Simulation summary

r2SCAN+rVV10 gives La₀.₈₉Hf₀.₁₁Ox glass (remark: a learned potential made the glass) a mass density of 6.553 g/cc, a tensile modulus of 81.3 GPa, a mean number of nearest neighbours around a cation of 6.43, an average distance between bonded atoms of 2.421 Å and a formation energy relative to the pure elements of -3.68 eV per atom.